{"formula": "CaB2N2H10", "sg": "C2", "xc": "r²SCAN+rVV10", "E above hull [meV per atom]": 37, "cohesive energy of the solid [eV per atom]": 3.68, "density [g/cc]": 1.38}
{"formula": "Ba2CuCl6", "sg": "P21/c", "xc": "r²SCAN+U+rVV10", "5p-projected electron count per Ba site in the occupied bands": 6.0, "occupied Ba 5p band centre relative to the VBM [eV]": -10.75, "3d-projected electron count per Cu site in the occupied bands": 9.3, "occupied Cu 3d band centre relative to the VBM [eV]": -3.29, "3p-projected electron count per Cl site in the occupied bands": 5.7, "occupied Cl 3p band centre relative to the VBM [eV]": -1.59}
{"formula": "AlTa4S8", "sg": "P63/mmc", "xc": "r²SCAN", "hyperbolic window width [eV]": 0.06, "average interband contribution to Im(ε) in the 800–2500 nm range": 1.2}
{"formula": "MnAlO4", "sg": "I41md", "xc": "r²SCAN+U", "real dielectric function ε_1(633 nm)": 5.7, "Im(ε) at 633 nm": 2.2}
{"formula": "SnH2F4", "sg": "Cc", "xc": "r²SCAN+rVV10", "main component V_zz of the EFG tensor at Sn [×10²¹ V/m²]": -23.2, "(V_xx − V_yy)/V_zz at the Sn site": 0.37}
{"formula": "C16H14BrNO2S2", "sg": "P-1", "xc": "r²SCAN+rVV10", "magnitude of C_Q(Br) [MHz]": 558, "highest Br NQR frequency [MHz]": 279}
{"formula": "Cs2NaBP2", "sg": "C2/m", "xc": "r²SCAN+rVV10", "nearest-neighbour B–P distance [Å]": 1.77, "nearest-neighbour Na–P distance [Å]": 2.90, "nearest-neighbour Cs–B distance [Å]": 3.36}
{"formula": "C30H34O2", "sg": "P-1", "xc": "HSE06", "calculated energy gap [eV]": 4.01}